DFT results

CaPd2Ga3 (P6/mmm)
functional: PBEsol
DOS within ~0.2 eV of E$_{F}$: 0.482 states/eV per atom
Hill shear modulus: 47.16 GPa
Young's modulus (Voigt–Reuss–Hill average): 122.8 GPa
single-crystal elastic constant C11: 149.4 GPa
single-crystal elastic constant C12: 63.21 GPa
single-crystal elastic constant C13: 76.24 GPa

Al$_{4}$P$_{3}$As (No. 160), -1% equibiaxial strain in (0001)
functional: GFN1-xTB (tight binding)
V/N: 21 Å^3/atom

Al$_{2}$Ga$_{2}$P$_{3}$Sb (No. 5)
functional: BEEF-vdW
calculated band-gap energy: 1.2 eV

InCdAsS (No. 160), at the lattice parameters of CdInPS
functional: r²SCAN
remark: without LO-TO splitting
top zone-centre optical mode: 295 cm-1

intermetallic NbVFe (No. 74), -1.2% equibiaxial strain in (010)
functional: r²SCAN
DOS within ~0.2 eV of E$_{F}$: 1.060 states/eV per atom
strain energy: 5.106 meV atom⁻¹
avg. in-plane stress (+ = tension): -5.151 GPa

Cu$_{3}$ScS$_{4}$ (copper scandium sulfide) (No. 65)
functional: vdW-DF-C09
DOS within ~0.2 eV of E$_{F}$: 0.525 states/eV per atom

Ca$_{6}$Mg$_{2}$N (calcium magnesium nitride) (No. 225)
functional: LDA
ν$_{VRH}$: 0.300
aggregate compressional wave velocity V$_{P}$: 5.035 km s⁻¹
transverse elastic wave velocity in the polycrystal: 2.692 km s⁻¹
θ$_{D}$ from elastic constants: 293.9 K

intermetallic FePtNi$_{2}$ (No. 22)
functional: AM05
net magnetic moment μ: 1.1 Bohr magnetons per atom

zinc-blende BP (F-43m), +1% uniaxial strain along [110]
functional: r2SCAN+D3(BJ)-ATM
strain energy: 1.436 meV atom⁻¹
uniaxial tensile stress (negative in compression): 3.947 GPa

intermetallic TiNbWAl (No. 35)
functional: PBEsol
V/N: 16 Å^3/atom

Rb$_{4}$Li$_{2}$BiSb (rubidium lithium bismuth antimonide) (No. 38), -1.5% strain applied along the [001] axis
functional: r²SCAN
lowest ω$_{opt}$(Γ) (< 0 if imaginary): 41.82 cm-1

BaSeO4 (I41/amd)
functional: HISS+SOC
calculated E$_{g}$ (direct): 7.025 eV

SnSiO4 (Cmmm), at 15 GPa
functional: PBEsol
remark: without LO-TO splitting
top zone-centre optical mode: 901 cm-1

ThAgLiK$_{2}$O$_{4}$ (No. 8)
functional: HSE06
ΔE$_{f}$: -2.0 eV atom⁻¹

Rb$_{2}$CaMgSb$_{2}$ (rubidium calcium magnesium antimonide) (No. 115)
functional: r2SCAN+D3(BJ)
remark: without LO-TO splitting
top zone-centre optical mode: 225 cm-1

Zn$_{2}$OS (No. 122), -2.4% equibiaxial strain in (100)
functional: PBEsol
strain energy: 6.214 meV atom⁻¹
avg. in-plane stress (+ = tension): -2.497 GPa

PdAgZn (I4mm)
functional: r2SCAN+rVV10
DOS within ~0.2 eV of E$_{F}$: 0.290 states/eV per atom
average v$_{F}$: 8.868 10⁵ m/s

CuCaSiGe$_{2}$ (No. 107)
functional: PBEsol
remark: without LO-TO splitting
top zone-centre optical mode: 360 cm-1

intermetallic Ta$_{5}$Fe (No. 123)
functional: EAM (force field)
lowest ω$_{opt}$(Γ) (< 0 if imaginary): 66.28 cm-1

BaSO3 (P21/m), on the lattice of BaSeO3
functional: r²SCAN
remark: doubtful
calculated E$_{g}$ (direct): 4.881 eV

SrAuSb (strontium gold antimonide) (No. 216)
functional: MACE-MPA-0 (machine-learned potential)
Γ-point frequency of the computational cell's topmost phonon branch: 137.3 cm-1

intermetallic BaNi$_{3}$Ag$_{2}$ (No. 191), at the lattice parameters of BaPt$_{3}$Ag$_{2}$
functional: HSE06
DOS within ~0.2 eV of E$_{F}$: 0.295 states/eV per atom
spin polarization P close to the Fermi level: -30.82 %
highest spin moment of any atom: 0.806 μB

intermetallic CsSn$_{4}$Bi$_{3}$ (No. 123)
functional: LDA
V/N: 35 Å^3/atom

BeHg$_{4}$SeTe$_{4}$ (No. 160)
functional: N12
remark: without LO-TO splitting
top zone-centre optical mode: 444 cm-1